Simulation summary

LDA predicts that Al6CuLa (P4/mmm) has a ΔHf of -0.29 eV/atom.
r2SCAN gives Ca3SrCl8 (Pm-3m) a ΔHf of -2.71 eV/atom.
PBEsol predicts that Bi3Al3KCs2H3 (R3) has a ΔHf of -0.27 eV/atom.
r2SCAN predicts that Ti2Se (P6_3/mmc) has a ΔHf of -0.82 eV/atom.
RPA@r2SCAN gives barium disulfide (BaS2) (Immm) a ΔHf of -1.75 eV/atom.
PET-MAD-S 1.6 (machine-learned potential) predicts that Al2Ta3Si4 (C2) has a ΔHf of -0.40 eV/atom.
HSE06 predicts that Rb3CsTeHI (Imm2) has a ΔHf of -1.00 eV/atom.
r2SCAN gives IrZnNaH6 (F-43m) a ΔHf of -0.20 eV/atom.
r2SCAN predicts that Mg4Ag3RbSb4 (I4mm) has a ΔHf of -0.22 eV/atom.
r2SCAN gives Pb4BeSSe4 (R3m) a ΔHf of -0.50 eV/atom.
LDA gives Pt2TiSe3Te3 (P3m1) (remark: doubtful: it includes the strain energy of another functional's geometry) a ΔHf of -0.48 eV/atom.
r2SCAN+SOC gives SrYAl4 (I-4m2) a ΔHf of -0.32 eV/atom.
PET-OMat-S (machine-learned potential) gives MgYFe4 (F-43m) a ΔHf of -0.02 eV/atom.
r2SCAN gives ZnPt4MgSb (P4/mmm) a ΔHf of -0.57 eV/atom.
WC gives RuNb (Pmmn) (remark: doubtful: it includes the strain energy of another functional's geometry) a ΔHf of 0.08 eV/atom.
optPBE-vdW gives Nb2V2CN3 (P3m1) (remark: doubtful: it includes the strain energy of another functional's geometry) a ΔHf of -0.90 eV/atom.
PET-OMat-S (machine-learned potential) predicts that Sn2MgS2Se (Immm) has a ΔHf of -0.68 eV/atom.
PBEsol predicts that Sc2GaN3 (Pmmm) has a ΔHf of -1.40 eV/atom.
LAK gives Hf2Ti2O (P4/mmm) a ΔHf of -1.08 eV/atom.
HSE06 gives Cs2CdZnF6 (Fm-3m) a ΔHf of -2.60 eV/atom.
PBEsol predicts that Cu2ScYO2Se2 (P4mm) has a ΔHf of -1.94 eV/atom.
PBEsol gives NiCoIr2Ge8 (I4/mmm) a ΔHf of -0.24 eV/atom.
r2SCAN+D3(BJ)-ATM predicts that MgMoO4 (C2/c) has a ΔHf of -2.42 eV/atom. In experiments on MgMoO4 (C2/m), the formation enthalpy is -1401.2 kJ/mol (298 K).
HSE06 gives ZnCuRbSe2 (Cmme) a ΔHf of -0.85 eV/atom.
MACE-MPA-0 (machine-learned potential) gives Hf2BSe (R3m) a ΔHf of -1.04 eV/atom.
r2SCAN predicts that Lu2Mg (P63/mmc) has a ΔHf of 0.02 eV/atom.
PBEsol predicts that Zn3Sr (R-3m) has a ΔHf of -0.19 eV/atom.
r2SCAN+SOC predicts that Ag2CdZn3Ga2S8 (P1) (remark: doubtful: it includes the strain energy of another functional's geometry) has a ΔHf of -0.80 eV/atom.
r2SCAN predicts that Rb2SnBrI3 (Immm) has a ΔHf of -1.40 eV/atom.
PBEsol predicts that ScRbTe2 (R-3m) has a ΔHf of -1.24 eV/atom.
RPA@PBEsol predicts that ZrNbCN (R3m) (remark: doubtful: it includes the strain energy of another functional's geometry) has a ΔHf of -1.18 eV/atom.
SevenNet-l3i5 (machine-learned potential) predicts that CuCo3Mo2 (R-3m) has a ΔHf of 0.05 eV/atom.